At the DFT (PBEsol) level, the (11-20) surface of InAlPSb (R3m) (6.4 Å film) shows a surface energy of 0.67 J/m2. According to DFT (PBE), Sc2AlN3 (I4/mmm) has a theoretical band gap of 0.31 eV.